Simulation summary

According to r2SCAN meta-GGA, Hf2NiZr in #123 has an absorption cross section per unit volume of a small sphere in water from 400 to 700 nm of 17 μm²/μm³ and an absorption cross section per unit volume of a small sphere in water from 700 to 1350 nm of 3.9 μm²/μm³. At the r2SCAN meta-GGA level, Pd2Si2Sr in #70 shows an absorption cross section per unit volume of a small sphere in water from 400 to 700 nm of 34 μm²/μm³ and an absorption cross section per unit volume of a small sphere in water from 700 to 1350 nm of 6.0 μm²/μm³.